Computed values

Within r2SCAN, the (011) surface of YFeB2 [Pnma] is found to have a surface energy per unit area of 2.02 J/m^2.
Within r2SCAN+rVV10, BiSb2Te3 [P-3m1, No. 164] is found to have a density of 6.95 g/cm³, a decomposition energy (negative if stable) of 7 meV per atom, a crystal binding energy relative to isolated atoms of 2.77 eV/atom and an electronic density of states at the Fermi level N(E_F) of 0.01 per eV per atom.